1. SnGeHfSiO₈ (No. 44): DFT-PBE (remark: doubtful: it includes the strain energy of another functional's geometry) E_mix (ref. SnGeSi₂O₈ and SnGeHf₂O₈, both Imm2) 30.17 meV per atom
2. Sn₂Ge₂Hf₃SiO₁₆ (No. 25): DFT-r2SCAN E_mix (ref. SnGeSi₂O₈ and SnGeHf₂O₈, both Imm2) 38.76 meV per atom